[HSE06] Sr2Si5N8 (space group Pmn2_1): theoretical smallest direct gap = 4.51 eV, theoretical band gap with SOC = 4.46 eV; vs lab value: optical gap 4.4 eV (approximate, reflection spectrum)
[HSE06] Ga2GeTe4 (space group I-42m): theoretical smallest direct gap = 1.22 eV, theoretical band gap with SOC = 0.20 eV, theoretical direct gap Eg,dir with spin-orbit coupling included = 1.05 eV
[HSE06] stannite silver zinc tin sulfide: theoretical smallest direct gap = 1.35 eV, theoretical band gap with SOC = 1.33 eV, theoretical direct gap Eg,dir with spin-orbit coupling included = 1.33 eV
[HSE06] Fr2TlLaCl6 (space group Fm-3m): theoretical smallest direct gap = 4.88 eV, theoretical band gap with SOC = 4.63 eV, theoretical direct gap Eg,dir with spin-orbit coupling included = 4.63 eV
[HSE06] Na3LiPa2Se6 (space group C2/m): theoretical smallest direct gap = 2.25 eV
[HSE06] Ca2ScPaN4 (space group P2/m): theoretical smallest direct gap = 2.22 eV, theoretical band gap with SOC = 1.92 eV, theoretical direct gap Eg,dir with spin-orbit coupling included = 2.08 eV
[HSE06] BeCoSi2O6 (space group Ibam): theoretical smallest direct gap = 5.14 eV
[HSE06] C7H4Cl4FGaO (space group P2_1/m): theoretical smallest direct gap = 3.78 eV, theoretical band gap with SOC = 3.72 eV